Simulation summary

We ran r2SCAN meta-GGA on the (110) surface of Pt3Si2 (Cmcm) and found that its work function is 4.98 eV.

We ran r2SCAN meta-GGA on Li2Tl2GeTe4 (Fmm2, orthorhombic) and found that its electronic permittivity is 10.02.